Simulation summary

PdNi2Nb3Ti6 [Cmmm] | r2SCAN | mean distance from Ni to its 8 nearest neighbours: 2.676 Å
Zn3Pd2NiSc6 [Cmmm] | PBEsol | mean distance from Ni to its 8 nearest neighbours: 2.775 Å
Pd4Ni2Mg3Sb3 [Imm2] | r2SCAN | mean distance from Ni to its 8 nearest neighbours: 2.742 Å